Calculated properties

At the r2SCAN level, a Na-for-Hf substitution in monoclinic HfO2 (defect charge of -3) shows a Bader charge of Hf (mean over 4 atoms 3.4 Å from the defect's centre) of 2.65 e, a Bader charge of Hf (one atom 3.5 Å from the defect's centre) of 2.64 e and a Bader charge of O (one atom 3.6 Å from the defect's centre) of -1.30 e.